Computed values

crystal, measured, theory, a [Å], D_calc [g cm⁻³], mean nearest-neighbour distance [Å]
antifluorite Rh₂As, "a = 5.675 Å (α, anti-CaF2 type (C1))", DFT (r2SCAN), 5.697, 10.08, 2.467